Relaxed structures from a DFT study of W on C's site in SiC (P63mc)

They can include metastable forms and reference structures, such as a clean host or a free molecule. Learned potentials proposed many of the starting structures, and made any amorphous part.

A periodic cell (C47Si48W, charge +3, atomic moments summing to 0.7 μB), relaxed in r2SCAN with forces of up to 0.18 eV/Å left:
96
Lattice="0 0 10.0772 9.2335 5.3309 0 0 10.6619 0" pbc="T T T"
Si 4.621 2.668 0.001
Si 3.077 5.328 0.001
Si 4.616 7.98 0.001
Si 6.152 10.662 0.002
Si 9.219 10.669 0.001
W 0.904 11.182 1.489
C 1.532 2.635 1.883
C 4.633 2.675 1.885
C 3.091 5.285 1.885
C 6.195 5.352 1.873
C 1.569 7.878 1.88
C 4.599 7.988 1.889
C 7.608 8.082 1.881
C 9.219 10.649 1.889
C 3.049 10.672 1.884
C 6.122 10.698 1.886
C 7.731 13.35 1.874
Si 4.654 4.439 2.524
Si 1.531 4.459 2.541
Si 7.807 4.506 2.464
Si 3.113 7.031 2.53
Si 6.13 7.113 2.527
Si 4.627 9.758 2.541
Si 7.646 9.842 2.529
Si 9.225 12.413 2.528
Si 6.17 12.473 2.524
Si 3.139 1.813 2.583
Si 9.057 7.442 2.755
Si 1.739 9.452 2.756
C 3.078 1.777 4.445
C 1.543 4.44 4.422
C 4.629 4.439 4.406
C 7.726 4.46 4.383
C 0.007 7.103 4.416
C 3.087 7.09 4.417
C 6.155 7.116 4.415
C 4.616 9.778 4.422
C 7.684 9.789 4.416
C 6.158 12.451 4.407
C 9.22 7.155 4.536
C 1.574 9.737 4.537
Si 3.095 5.319 5.045
Si 6.164 5.332 5.014
Si 9.229 5.328 5.047
Si 4.615 7.992 5.047
Si 6.154 10.682 5.045
Si 9.229 10.662 5.047
Si 7.699 13.333 5.014
Si 1.559 2.69 5.088
Si 4.636 2.676 5.052
Si 1.552 7.929 5.09
Si 7.644 8.04 5.089
Si 3.11 10.666 5.088
C 4.618 2.666 6.932
C 3.076 5.319 6.927
C 6.141 5.323 6.899
C 9.22 5.322 6.948
C 1.55 7.963 6.943
C 4.611 7.993 6.929
C 7.672 8.022 6.943
C 6.145 10.665 6.927
C 9.229 10.658 6.929
C 7.681 13.317 6.899
C 1.539 2.667 6.964
C 3.08 10.66 6.964
Si 1.54 0.888 7.526
Si 6.157 3.554 7.546
Si 4.608 6.214 7.549
Si 7.638 6.245 7.489
Si 7.686 11.544 7.549
Si 9.228 14.152 7.489
Si 3.092 3.555 7.56
Si 1.54 6.19 7.568
Si 3.08 8.867 7.558
Si 6.131 8.899 7.569
Si 9.22 8.895 7.558
Si 4.626 11.561 7.56
C 6.156 3.553 9.447
C 4.602 6.213 9.448
C 7.605 6.259 9.38
C 7.682 11.539 9.448
C 9.223 14.117 9.38
C 1.54 0.889 9.468
C 3.09 3.554 9.453
C 1.536 6.199 9.46
C 3.076 8.866 9.452
C 6.137 8.892 9.461
C 9.217 8.892 9.452
C 4.623 11.559 9.453
Si 9.061 15.892 9.613
Si 1.534 2.739 10.022
Si 3.139 10.62 10.022
Si 6.12 5.325 10.071
Si 1.549 7.966 10.064
Si 7.674 8.02 10.064
Si 7.671 13.299 10.071

A periodic cell (C47Si48W, charge +4), relaxed in r2SCAN with forces of up to 0.54 eV/Å left:
96
Lattice="0 0 10.0772 9.2335 5.3309 0 0 10.6619 0" pbc="T T T"
Si 3.077 5.346 0
Si 6.168 10.653 0
W 1.181 11.342 1.403
C 1.55 2.659 1.88
C 4.657 2.689 1.875
C 3.087 5.297 1.886
C 6.185 5.359 1.867
C 1.554 7.892 1.885
C 4.589 7.985 1.887
C 7.614 8.061 1.885
C 9.211 10.641 1.885
C 3.078 10.675 1.879
C 6.13 10.688 1.886
C 7.732 13.338 1.868
Si 4.642 4.449 2.531
Si 7.691 4.44 2.511
Si 3.096 7.051 2.538
Si 6.119 7.122 2.533
Si 7.653 9.818 2.537
Si 9.227 12.399 2.533
Si 6.172 12.457 2.532
Si 3.208 1.853 2.618
Si 1.523 4.483 2.555
Si 4.644 9.739 2.555
Si 9.013 7.298 2.731
Si 1.589 9.484 2.733
C 1.539 4.438 4.427
C 4.624 4.44 4.408
C 7.718 4.456 4.391
C 0.004 7.099 4.416
C 3.079 7.094 4.419
C 6.15 7.116 4.416
C 4.612 9.775 4.427
C 7.684 9.781 4.418
C 6.157 12.446 4.409
C 3.085 1.781 4.453
C 9.209 7.142 4.52
C 1.556 9.734 4.521
Si 3.089 5.325 5.047
Si 6.151 5.34 5.026
Si 6.157 10.674 5.047
Si 7.7 13.318 5.026
Si 1.546 2.685 5.079
Si 4.645 2.681 5.061
Si 9.226 5.327 5.06
Si 1.546 7.933 5.093
Si 4.61 7.988 5.051
Si 7.644 8.034 5.092
Si 3.099 10.658 5.079
Si 9.223 10.659 5.05
C 4.621 2.667 6.932
C 3.072 5.322 6.925
C 6.143 5.323 6.904
C 9.213 5.318 6.941
C 1.541 7.967 6.947
C 4.611 7.992 6.928
C 7.671 8.011 6.947
C 6.146 10.66 6.925
C 9.228 10.658 6.928
C 7.682 13.319 6.904
C 1.535 2.664 6.962
C 3.075 10.659 6.961
Si 3.095 3.56 7.542
Si 6.159 3.555 7.544
Si 4.607 6.214 7.546
Si 7.648 6.233 7.505
Si 3.077 8.86 7.546
Si 9.212 8.895 7.546
Si 1.522 11.539 7.507
Si 7.686 11.543 7.545
Si 4.632 11.56 7.542
Si 9.223 14.168 7.505
Si 1.536 6.195 7.567
Si 6.133 8.893 7.567
C 3.11 3.574 9.439
C 6.159 3.555 9.445
C 4.6 6.218 9.445
C 7.609 6.245 9.392
C 3.079 8.859 9.445
C 9.212 8.898 9.444
C 7.685 11.535 9.445
C 4.651 11.568 9.439
C 9.213 14.128 9.393
C 1.554 0.897 9.461
C 1.534 6.204 9.46
C 6.141 8.888 9.461
Si 8.999 5.195 9.814
Si 1.551 2.807 9.969
Si 3.207 10.601 9.968
Si 4.632 2.674 10.066
Si 6.11 5.327 10.058
Si 1.54 7.97 10.065
Si 4.622 7.977 10.075
Si 7.673 8.01 10.066
Si 9.22 10.675 10.074
Si 7.668 13.289 10.058
